Calculated properties

GaN, P<sub>N</sub>–P<sub>N</sub> center, charge +2, atom: N with 4 Ga at 1.91 to 1.99 Å, 3.6 Å from the defect | r2SCAN meta-GGA | net Bader charge on N in the ground state -1.58 e | Bader charge difference Δq of N (defective minus pristine crystal) 0.03 e